Q: What does r2SCAN+rVV10 give for Cd2GeS4 in I-42m, tetragonal?
A: The formation energy per atom is -0.63 eV per atom.

Q: What does r2SCAN+rVV10 give for C18H20N4 in P-1, triclinic?
A: The elastic constant C45 is -1.9 GPa, the elastic constant C46 is 0.5 GPa and the elastic constant C56 is -1.4 GPa.

Task: estimate the r2SCAN+U result for MgNiAl4O8 in R3m, rhombohedral.
Answer: VB1–VB2 splitting in the spin channel of the VBM 0.00 eV

Q: What does DFT-r2SCAN give for SrHAsO4 in P2/c, monoclinic?
A: The mean Bader basin volume V_Bader of Sr is 17.4 Å3, the mean Bader basin volume V_Bader of H is 1.1 Å3, the mean Bader basin volume V_Bader of As is 7.3 Å3 and the mean Bader basin volume V_Bader of O is 15.4 Å3.

Task: estimate the r2SCAN shifted to the HSE06 gap result for Li7NpO6 in R3, rhombohedral.
Answer: photon energy at which the direct absorption coefficient reaches 1 μm⁻¹ 3.70 eV, calculated blueshift of the absorption onset from the bandgap 0.39 eV, photon energy at which the direct absorption coefficient reaches 10 μm⁻¹ 5.73 eV, α at 589 nm (direct transitions only) 0.00 per μm and ideal solar cell efficiency for a 0.5 μm thick absorber with direct absorption only 1.0 %

Q: What does DFT-r2SCAN give for PdAu6Sn in Amm2, orthorhombic?
A: The cell volume per atom is 17.7 Å^3/atom.

Task: estimate the DFT-r2SCAN result for Hf6PdSb2 in P-62m, hexagonal.
Answer: reflectance at a wavelength of 450 nm 50 %, reflectance at a wavelength of 550 nm 52 %, reflectance at a wavelength of 633 nm 57 % and reflectance at a wavelength of 650 nm 58 %

Task: estimate the DFT-r2SCAN result for ScPt6Zn in P4/mmm, tetragonal (remark: metallic, and in good metals electrons carry most of the heat).
Answer: electron thermal conductivity k_e at 300 K (WF law) 40 W/(m K), B/G 2.52, P-wave velocity V_P 4.46 km/s, shear sound velocity 2.27 km/s, mean sound velocity v_m 2.54 km/s, Debye temperature T_D 305 K and κ_min 0.81 W/(m K)

Q: What does DFT-r2SCAN give for LaRhAl in Pnma, orthorhombic?
A: The elastic constant C11 is 120 GPa, the elastic constant C12 is 81.5 GPa, the elastic constant C13 is 60.3 GPa, the elastic constant C22 is 125 GPa, the elastic constant C23 is 88.5 GPa and the elastic constant C33 is 120 GPa.

Q: What does DFT-r2SCAN give for ordered TiGe0.5Si1.5 in C222_1, orthorhombic?
A: The bulk elastic modulus is 141 GPa.

Task: estimate the DFT-r2SCAN result for HfRu3Ga2 in P-3m1 (remark: metallic, and in good metals electrons carry most of the heat).
Answer: B/G 2.16, P-wave velocity V_P 5.49 km/s, shear sound velocity 2.94 km/s, mean sound velocity v_m 3.28 km/s, Debye temperature T_D 400 K and κ_min 1.1 W/(m K)

Task: estimate the DFT-r2SCAN result for Rb2HgPb in Cmcm, orthorhombic.
Answer: density of states effective mass for electrons 0.77 mₑ, effective density of states in the conduction band at 300 K 1.7e+19 cm⁻³, energy separation between the two lowest conduction bands 0.23 eV, effective mass (holes) 0.95 mₑ, valence-band density-of-states effective mass 1.2 mₑ and effective density of states at the valence band edge at 300 K 3.4e+19 cm⁻³